First-principles data

Task: estimate the hybrid DFT (HSE06) result for orthorhombic In2Ga3AsSb4 (100) (Imm2, #44) (4.4 Å film).
Answer: electron affinity 3.75 eV

Task: estimate the hybrid DFT (HSE06) result for monoclinic ferrous pyrophosphate (010) (P2_1/c, #14) (9.8 Å film).
Answer: electron affinity 2.41 eV

Q: What does r²SCAN+D3(BJ) give for a freestanding sheet of Sn2S3Te?
A: The electron affinity is 5.30 eV.

Q: What does DFT-LDA give for tetragonal In4GaAs4Sb (100) (I-4m2, #119) (4.3 Å film)?
A: The electron affinity is 4.15 eV.